We ran r²SCAN+rVV10 on a gain peak (mostly the O-H stretch of hydrogen-bonded OH bonded to Si) in the infrared difference spectrum (after less before, reacting groups only, field normal to the surface, 20 cm-1 line width) of the step O-Ru(C5H5)* + H2O → O-Ru(OH)* + CpH (earlier: RuCp2 binds at O-H and loses Cp as CpH) on (101) surface of α-cristobalite SiO$_{2}$ with 4.9 Q³ silanols/nm² (supercell cross-section 1.6 nm²) (remark: such values missed their lab check in r2SCAN+rVV10; the product may have lower forms) and found that its harmonic frequency ω is 3307 1/cm.